Calculated properties

Hf_i near the m-HfO2(001)/a-SiO2 interface, 1.1 Å into the amorphous SiO2 from interface 2, bonded to 5 O at charge +4, bonded to 6 O at charge -2
functional: DFT-HSE06
remark: one site in one model; one charge is only metastable; includes a wider rearrangement of the stack; the defect moves or rebonds away from this site; this method missed its lab check
E_t − E_V (0/-1, m-HfO2): 5.77 eV
(0/-1) charge transition level below the CBM of monoclinic HfO2: -0.09 eV
Fermi level above the amorphous SiO2 VBM at which charge states 0 and -1 have equal formation energy: 6.38 eV
E_CBM(a-SiO2) − ε(0/-1): 1.09 eV